Calculated properties

GGA-PBEsol run on Pt7SnSb2 (space group I4/mmm), (100) surface, 5.9 Å film finished: electronic density of states near the Fermi level (within about 0.2 eV) = 0.754 states/eV per atom
r²SCAN run on SRO (SrRuO3) (space group C2221, orthorhombic), K_Sr (10-fold site), 1 in 8 finished: electronic density of states near the Fermi level (within about 0.4 eV) = 0.566 states/eV per atom
HSE run on In6AlSb7 (space group Imm2), neutral In vacancy (site 2 of 3), 28-atom cell finished: calculated energy gap between occupied and unoccupied states = 0.000 eV
HSE12s run on Ga2InBa5 (space group Fmmm, orthorhombic), Zn_Ga, 1 in 8 finished: electronic density of states near the Fermi level (within about 0.4 eV) = 0.974 states/eV per atom
DSH run on zinc gallate spinel, Hf_Zn, 12.5% Hf finished: calculated widest DOS gap near the Fermi level E_F = 4.299 eV, calculated energy gap between occupied and unoccupied states = 0.000 eV
GGA-PBEsol run on AlCo2Ta (space group Fm-3m, cubic), Zr_Ta, 1 in 8 finished: electronic density of states near the Fermi level (within about 0.4 eV) = 0.538 states/eV per atom, spin polarisation of the electronic states near the Fermi level = 6.44 %, total magnetic moment per cell = 14.7 Bohr magnetons, maximum local spin moment = 0.957 Bohr magnetons
AM05 run on Pt3CoTi4Si4 (space group Pm, monoclinic), V_Ti⁰ (next to 1 Co, 5 Pt, 5 Si and 4 Ti), 24-atom cell, from the pure elements (remark: doubtful: it includes the strain energy of another functional's geometry) finished: defect formation energy = 3.87 eV
r²SCAN+rVV10 run on Pb3Sr5O8 (space group Imm2, orthorhombic) finished: Sr–neighbour distance averaged over the 4 closest atoms = 2.571 Å
rVV10 run on 6R-tantalum disulfide, Sn_Ta (site 2 of 2), 1 in 8 finished: electronic density of states near the Fermi level (within about 0.4 eV) = 0.469 states/eV per atom
HSE run on Y2Ru3RhSi4 (space group P-4m2) finished: electronic density of states near the Fermi level (within about 0.4 eV) = 0.330 states/eV per atom
HISS run on Sn2CaSe3 (space group C2/m, monoclinic), (010) facet, 12.7 Å film finished: ionization potential (IP) = 5.25 eV
N12 run on tetragonal strontium titanate, Sc_Sr, 1 in 8 (remark: doubtful) finished: total magnetic moment per cell = 0.064 Bohr magnetons, maximum local spin moment = 0.007 Bohr magnetons
HISS run on Au6NiMg (space group P4/mmm, tetragonal) finished: electronic density of states near the Fermi level (within about 0.4 eV) = 0.262 states/eV per atom
r²SCAN run on CuAu3Mg4 (space group R-3m, rhombohedral), Pt_Au (14-fold site), 1 in 12 finished: ΔE_sub = -0.66 eV
MACE-MPA-0 (machine-learned potential) run on Ni3Pd2Co2 (space group R3m, rhombohedral) finished: atomic volume = 12.4 Å³/atom
HSE12 run on ZnNa2PH (space group P21/m, monoclinic), (010) facet, 9.9 Å film finished: ionization potential (IP) = 4.60 eV